Calculated properties

reaction Ru(EtCp)(dmpd)* → Ru(dmpd)* + (EtCp)* on Ru(10-15) precovered with 1.2 dmpd per nm², 1.69 nm² cell, dmpd: 2,4-dimethylpentadienyl
functional: optB88-vdW//rev-vdW-DF2
remark: the same calculation in rev-vdW-DF2 missed its lab check on clean surfaces' barriers; the barrier may be far too high, as the path may not begin at the reactant's lowest pose; the clean surface's value is doubtful; it binds differently on the clean surface
transition-state destabilisation relative to the clean surface, both energies referenced to the gas (positive = less stable): 2.53 eV